First-principles data

formula	space group	system	theory	result
hexagonal In3AuCa3Ge2	P-62m, hexagonal	-	optB86b-vdW	electronic DOS in a window of about ±0.4 eV centered on the Fermi energy 0.242 states/eV per atom
monoclinic AlGa5N5As	Cm, monoclinic	carbon-on-nitrogen substitution (site 3 of 5), 1 in 15	r²SCAN+D4	electronic DOS in a window of about ±0.4 eV centered on the Fermi energy 0.024 states/eV per atom
tetragonal CuNi6Co	P4/mmm, tetragonal	-	TASK	electronic DOS in a window of about ±0.4 eV centered on the Fermi energy 1.035 states/eV per atom; spin polarization near E_F -74.89 %; largest local magnetic moment (spin contribution) 2.099 μ_B
hexagonal InCaGe	P63/mmc, hexagonal	-	HSE12	electronic DOS in a window of about ±0.4 eV centered on the Fermi energy 0.142 states/eV per atom
orthorhombic IrMgP	Pnma, orthorhombic	neutral hydrogen interstitial defect, 24-atom cell	r²SCAN-L	electronic DOS in a window of about ±0.4 eV centered on the Fermi energy 0.345 states/eV per atom
hexagonal Zr3MgC2	P63/mmc, hexagonal	neutral zirconium interstitial, 36-atom cell	optPBE-vdW	electronic DOS in a window of about ±0.4 eV centered on the Fermi energy 0.502 states/eV per atom
hexagonal CuCaSb	P63/mmc, hexagonal	bismuth-on-calcium substitution, 1 in 8	mBEEF	electronic DOS in a window of about ±0.4 eV centered on the Fermi energy 0.230 states/eV per atom
monoclinic Pt2Se3Te	Pm, monoclinic	-	HSE06+D3(BJ)	electronic DOS in a window of about ±0.4 eV centered on the Fermi energy 0.207 states/eV per atom
tetragonal Ag3PdHf2	P4mm, tetragonal	gold-on-palladium substitution, 1 in 4	DFT-HSE06	electronic DOS in a window of about ±0.4 eV centered on the Fermi energy 0.286 states/eV per atom
tetragonal Pd9HfMg2	P4/mmm, tetragonal	-	optB86b-vdW	electronic DOS in a window of about ±0.4 eV centered on the Fermi energy 0.796 states/eV per atom
cubic La3MgO	Pm-3m, cubic	neutral missing magnesium atom, 40-atom cell	AM05	electronic DOS in a window of about ±0.4 eV centered on the Fermi energy 0.957 states/eV per atom
tetragonal AuGeAs2	I-42d, tetragonal	neutral missing arsenic atom, 32-atom cell	DFT-PBEsol	electronic DOS in a window of about ±0.4 eV centered on the Fermi energy 0.430 states/eV per atom